First-principles data

LAK ΔSCF on r2SCAN geometries gives a Ga atom (neighbours O at 1.82, 1.85, 1.90 and 2.31 Å; H at 1.69 Å; nearest metal Ga at 2.95 Å; 1.69 Å from the defect) at an O vacancy holding one H (charge +1; as H on metal; the missing O was bonded to 3 In and 1 Ga; nearest metals Ga at 1.8 Å, In at 2.3 Å, In at 2.4 Å, Ga at 3.2 Å and In at 3.3 Å) in amorphous In-Ga oxide (In:Ga = 1:1) (remark: not checked against measurements; a learned potential made the glass; without the cell's charged background, about 0.2 eV higher per unit of positive charge) a Ga 2p binding energy relative to the average for gallium in the defect-free film of 0.11 eV.